Computed values

Formula; Symmetry; Method; Remark; Result
MgRuGa; I4mm; r2SCAN meta-GGA; -; "Ru 4d orbital occupancy per atom 7.8; normalized first moment of the occupied Ru 4d projected density of states about E_F -1.82 eV; Ga 4s orbital occupancy per atom 1.2; normalized first moment of the occupied Ga 4s projected density of states about E_F -6.91 eV; Ga 4p orbital occupancy per atom 2.4; normalized first moment of the occupied Ga 4p projected density of states about E_F -3.27 eV"
ScIrSi; Pnma; r2SCAN meta-GGA; -; "shear modulus μ 98.2 GPa; elastic modulus (E) 249 GPa; Poisson's ratio σ 0.27; crystallographic density D_x 9.23 g/cm³; bulk modulus 179 GPa; universal anisotropy index (5G_V/G_R + K_V/K_R − 6) 0.28"
SrLa2YS4; P2/m; r2SCAN meta-GGA; -; volume per atom 25 Å3/atom
Sn3Te3Se; P2_1/m; HSE06 hybrid DFT; -; theoretical fundamental gap including spin–orbit effects 0.00 eV
FrAmF6; R-3; r2SCAN meta-GGA; -; saturation magnetization 0.29 T
GdPd3; Pm-3m; r2SCAN meta-GGA; -; "mean Bader atomic volume of gadolinium 15.0 Å³; mean Bader atomic volume of palladium 18.2 Å³"
C2H7O2N3; P-1; r²SCAN+rVV10; -; "m_e* (12° from [111]) 2.3 m_0; m_e* (27° from [10−1]) 3.1 m_0; electron effective mass m_e* (13° off the b-axis) 10 m_0"
AgBiSF2; Cmcm; r2SCAN meta-GGA; elastically unstable; "11 component of the elastic stiffness tensor in Voigt notation 89.5 GPa; 12 component of the elastic stiffness tensor in Voigt notation 23.3 GPa; 13 component of the elastic stiffness tensor in Voigt notation 51.0 GPa; 22 component of the elastic stiffness tensor in Voigt notation 43.0 GPa; 23 component of the elastic stiffness tensor in Voigt notation 39.2 GPa; 33 component of the elastic stiffness tensor in Voigt notation 129 GPa"
TlCrS2; R3m; r2SCAN meta-GGA; -; compression modulus 64 GPa
La3Mg2Ga; P-3m1; r2SCAN meta-GGA; -; "partial DOS of La 5d states at E_F per eV and La atom 1.33; partial DOS of La 4f states at E_F per eV and La atom 0.14; partial DOS of Ga 4s states at E_F per eV and Ga atom 0.040; partial DOS of Ga 4p states at E_F per eV and Ga atom 0.56"
SnGeS4; C2/m; r²SCAN+rVV10; -; "m_h* (∥ b) 0.42 m_0; hole effective mass along the c axis 1.4 m_0; effective mass of holes normal to the (100) plane 2.9 m_0"
Cs2CaSn2S4; C2/m; HSE06 hybrid DFT; -; theoretical band gap E_g 1.6 eV